DFT results

| Crystal | Space group | System | Theory | Average DOS within approximately ±0.4 eV of the Fermi level [states/eV per atom] |
|---|---|---|---|---|
| trigonal ordered Ta$_{0.5}$Nb$_{0.5}$SiC$_2$ | P3m1, no. 156 | P3m1 ordered phase, 40% dissimilar pairs | DFT (PBEsol) | 0.368 |